Compound	Space group	Case	Theory	Median phonon mean free path for heat conduction [nm]	κ-weighted median phonon speed [km s⁻¹]	Median phonon scattering time for heat-carrying modes [ps]
V3S4	C2/m	T = 300 K	r2SCAN meta-GGA	56	3.5	16
Ca2VO4Cl	Pbcm	at 600 K	r2SCAN meta-GGA	2.6	2.4	1.1